rhombohedral aluminum fluoride, H at an interstitial site (Hᵢ) / DD-RSH-CAM (remark: this method missed its lab check on levels) / zero phonon line (hole capture at charge 0) 9.88 eV / relaxation energy (hole capture at charge 0) 5.95 eV / emission peak if radiative (hole capture at charge 0) 3.93 eV / emission width at 300 K (hole capture at charge 0) 1.37 eV
β-silicon nitride in P6₃/m, vanadium atom occupying a Si lattice site / r2SCAN with HSE06 band edges (remark: this method missed its lab check on levels) / zero phonon line (hole capture at charge -1) 3.04 eV / relaxation energy (hole capture at charge -1) 0.75 eV / mean phonon energy (hole capture at charge -1) 102 meV / lower bound on the Huang Rhys factor (hole capture at charge -1) 7.3 / classical barrier to nonradiative capture (hole capture at charge -1) 1.77 eV / emission width at 300 K (hole capture at charge -1) 0.66 eV
2H-WS2 in P63/mmc, Co on W's site / HSE06 (remark: this method missed its lab check on levels) / zero phonon line (hole capture at charge -2) 1.03 eV / relaxation energy (hole capture at charge -2) 0.04 eV / emission peak if radiative (hole capture at charge -2) 0.99 eV / emission width at 300 K (hole capture at charge -2) 0.10 eV
Si₂ON₂ (disilicon dinitride oxide) in Cmc2₁, Co atom occupying a Si lattice site (Co_Si) / DD-RSH-CAM (remark: this method missed its lab check on levels) / zero phonon line (hole capture at charge -2) 4.46 eV / relaxation energy (hole capture at charge -2) 0.92 eV / mean phonon energy (hole capture at charge -2) 110 meV / lower bound on the Huang Rhys factor (hole capture at charge -2) 8.4 / classical barrier to nonradiative capture (hole capture at charge -2) 3.39 eV / emission peak if radiative (hole capture at charge -2) 3.54 eV
wurtzite BeO in P63mc, Li on Be's site / HSE06 (remark: a lower state may be missing; not checked against measurements) / zero phonon line (electron capture at charge 0) 8.76 eV / relaxation energy (electron capture at charge 0) 1.36 eV / mean phonon energy (electron capture at charge 0) 106 meV / lower bound on the Huang Rhys factor (electron capture at charge 0) 12.9 / classical barrier to nonradiative capture (electron capture at charge 0) 10.02 eV / emission peak if radiative (electron capture at charge 0) 7.39 eV
rutile tin dioxide, F at an interstitial site (Fᵢ) / r2SCAN with HSE06 band edges (remark: a lower state may be missing) / zero phonon line (hole capture at charge -1) 1.66 eV / relaxation energy (hole capture at charge -1) 0.88 eV / mean phonon energy (hole capture at charge -1) 11 meV / lower bound on the Huang Rhys factor (hole capture at charge -1) 77.7 / classical barrier to nonradiative capture (hole capture at charge -1) 0.17 eV / emission width at 300 K (hole capture at charge -1) 0.51 eV
rutile magnesium fluoride, P atom occupying a Mg lattice site (P_Mg) / HSE06 / zero phonon line (hole capture at charge 0) 6.38 eV / relaxation energy (hole capture at charge 0) 3.05 eV / mean phonon energy (hole capture at charge 0) 41 meV / lower bound on the Huang Rhys factor (hole capture at charge 0) 74.3 / classical barrier to nonradiative capture (hole capture at charge 0) 0.91 eV / emission peak if radiative (hole capture at charge 0) 3.33 eV
GaP (gallium phosphide), Hf atom occupying a Ga lattice site (Hf_Ga) / HSE06 (remark: this method missed its lab check on levels) / zero phonon line (hole capture at charge 0) 1.56 eV / relaxation energy (hole capture at charge 0) 0.13 eV / mean phonon energy (hole capture at charge 0) 28 meV / lower bound on the Huang Rhys factor (hole capture at charge 0) 4.6 / classical barrier to nonradiative capture (hole capture at charge 0) 3.99 eV / emission peak if radiative (hole capture at charge 0) 1.43 eV